Q: What does hybrid DFT (HSE06) give for CuAu-I-type MnPt (uniaxial [001] strain of +1.6%, laterally clamped)?
A: The energy relative to the unstrained cell is 2.655 meV/atom and the uniaxial stress, positive in tension is 3.537 GPa.

Q: What does DFT (PBEsol) give for CoLaO6Po [P312] (ε_biax = +4.5% in the (0001) plane, all other strains zero)?
A: The energy relative to the unstrained cell is 55.64 meV/atom and the mean in-plane stress, positive in tension is 13.37 GPa.

Task: estimate the DFT (r2SCAN) result for CaO6Sb2Sn [R3] (shear strain of +1.5% between the [1-100] and [0001] directions) (remark: doubtful).
Answer: energy relative to the unstrained cell 0.235 meV/atom and shear stress 0.301 GPa

Task: estimate the PET-OMAD-S (machine-learned potential) result for Pd4Se [P-421c] (under uniaxial strain of +3.6% in the [001] direction).
Answer: energy relative to the unstrained cell 4.344 meV/atom and uniaxial stress, positive in tension 2.299 GPa

Q: What does PET-OMat-S (machine-learned potential) give for Ag2O2Pb [C2/c] (biaxial ε∥ = -1.2%, (010) plane)?
A: The energy relative to the unstrained cell is 1.310 meV/atom and the mean in-plane stress, positive in tension is -0.932 GPa.

Q: What does DFT (r2SCAN) give for GeO8SiSr4 [F222] (shear strain of +1.5% between the [100] and [001] directions)?
A: The energy relative to the unstrained cell is 0.294 meV/atom and the shear stress is 0.403 GPa.

Task: estimate the PET-OMat-S (machine-learned potential) result for AgAsLi2S4 [I-42m] (biaxial ε∥ = +3%, (100) plane).
Answer: energy relative to the unstrained cell 4.619 meV/atom and mean in-plane stress, positive in tension 1.168 GPa

Q: What does AM05 give for zinc-blende BP [F-43m] (-2.4% uniaxial strain along [001])?
A: The energy relative to the unstrained cell is 6.564 meV/atom and the uniaxial stress, positive in tension is -7.501 GPa.

Task: estimate the vdW-DF-C09 result for H6Mg2Sr [P-31m] (biaxial ε∥ = -2.25%, (11-20) plane).
Answer: energy relative to the unstrained cell 2.905 meV/atom and mean in-plane stress, positive in tension -1.637 GPa

Q: What does DFT (PBEsol) give for CsCuSe [Cmcm] (under uniaxial strain of +2.4% in the [100] direction)?
A: The energy relative to the unstrained cell is 1.126 meV/atom and the uniaxial stress, positive in tension is 0.430 GPa.

Task: estimate the SevenNet-0 (machine-learned potential) result for Ca4AuCu [I422] (-1% biaxial strain in the (001) plane).
Answer: energy relative to the unstrained cell 1.126 meV/atom and mean in-plane stress, positive in tension -0.628 GPa

Task: estimate the r2SCAN+D3(BJ) result for ZrS3 [P21/m] (+3% uniaxial strain along [010]).
Answer: energy relative to the unstrained cell 8.165 meV/atom and uniaxial stress, positive in tension 4.119 GPa